Simulation summary

| Crystal | Theory | Remark | ETS − EIS, with the reactants adsorbed separately as the initial state [eV] |
|---|---|---|---|
| reaction HCl* + O* → OH* + Cl* on Si-terminated ZrSi2(021) (axes c < a < b) | rev-vdW-DF2 | this method missed its lab check | 0.01 |